{"compound": "amorphous InGaZnO_x (In/Ga/Zn molar ratio 2/1/3)", "system": "O atom (bonded to 1 In and 3 Zn; 3.87 Å from the defect) at interstitial H (charge -1; as a hydroxyl; nearest metals Zn at 2.2 Å, In at 2.4 Å, In at 2.6 Å, Zn at 2.7 Å and Zn at 2.8 Å)", "method": "DFT-r2SCAN", "remark": "such values missed their lab check; a learned potential made the glass; it may ionize in a larger cell; metals trap two of the electrons, and in HSE06 such forms are almost never as stable as charge +1; the sign means little, as η is near 1", "C_Q(¹⁷O) [MHz]": 1.67, "asymmetry parameter η of the electric field gradient tensor": 0.94}
{"compound": "pristine AlN(10-10)", "system": "ordered monolayer of the carboxylic acid C7HF5O2 (R-COOH → RCOO* + H*, R = pentafluorophenyl, H* on a surface anion), 3.24 molecules per nm², 2 per cell", "method": "rev-vdW-DF2", "remark": "this kind of calculation missed its lab check; such tilts were far too large", "average tilt of the tails away from the perpendicular to the surface [degrees]": 34.5}
{"compound": "amorphous In-Zn oxide (In:Zn = 1:5)", "system": "O atom (bonded to 1 In and 3 Zn; 3.94 Å from the defect) at an O vacancy (charge +2; the missing O was bonded to 2 In and 2 Zn; nearest metals Zn at 2.3 Å, Zn at 2.4 Å, In at 2.4 Å, In at 2.7 Å and Zn at 2.9 Å)", "method": "DFT-r2SCAN", "remark": "not checked against measurements; a learned potential made the glass; without the cell's charged background, about 0.2 eV higher per unit of positive charge; with the core hole its sign may differ", "ΔEB(O 1s, initial state) with respect to the pristine-film O average [eV]": 0.10, "O 1s binding energy shift in the initial-state approximation, relative to the same atom without the defect [eV]": 0.03}
{"compound": "zinc-blende GaAs", "space_group": "F-43m", "system": "B on Ga's site next to O on As's site, charge 0, spin 1/2, about C3v symmetry, nucleus: Ga with 4 As at 2.45 to 2.47 Å, 3.61 Å from the atom with the most spin, mean of 3 alike", "method": "DD-PBE0 on HSE06 geometries", "remark": "this charge is never the stable one; the isotropic part lacks core polarization", "isotropic hyperfine parameter a(⁶⁹Ga) [MHz]": 294, "⁶⁹Ga anisotropic hyperfine parameter b (A∥ = a + 2b) [MHz]": 7.59}
{"compound": "amorphous In-Ga-Zn oxide (In:Ga:Zn = 5:1:3)", "system": "nearest metal to an H on metal at interstitial H (charge -1)", "method": "HSE06 ΔSCF on r2SCAN geometries", "remark": "not checked against measurements; a learned potential made the glass; some sites include a lasting rearrangement of the glass; most sites probably have a lower form", "intersite spread in the chemical shift of the In 3d photoelectron binding energy (1σ, restricted to the 13 sites where that atom is In) [eV]": 0.20, "intersite spread in the chemical shift of the Zn 2p photoelectron binding energy (1σ, restricted to the 11 sites where that atom is Zn) [eV]": 0.19}
{"compound": "SiHCl3* → SiCl3* + H* step on Co/Si-terminated CoSi(100) carrying 0.6 preadsorbed 1,4-diisopropyl-1,4-diazabutadiene (iPr-dad) ligands per nm²", "system": "1.56 nm² cell, iPr-dad: 1,4-diisopropyl-1,4-diazabutadiene", "method": "rev-vdW-DF2", "remark": "this method missed its lab check on clean surfaces' barriers", "activation barrier relative to the adsorbed reactant [eV]": 0.27, "transition-state energy relative to the gas-phase reactant [eV]": -1.55}
{"compound": "diamond cubic Si", "space_group": "Fd-3m", "system": "Te on Si's site next to Te on Si's site, net spin 0 μB at charge +2 and 1 μB at charge +1", "method": "DD-r2SCAN", "remark": "it has rearranged away from the named sites; such values missed their lab check", "luminescence band width at 0 K for capture of an electron by the defect with charge +2 [eV]": 0.05, "luminescence band width at 0 K for capture of a hole by the defect with charge +1 [eV]": 0.06}
{"compound": "rhombohedral Sb2Te3", "space_group": "R-3m", "system": "Re on Sb's site", "method": "r2SCAN+rVV10", "remark": "the spin is unsure; a lower state may be missing", "unpaired electron count at charge +1": 3, "local magnetic moment on the Re atom in charge state +1, within its PAW sphere [Bohr magnetons]": 1.90}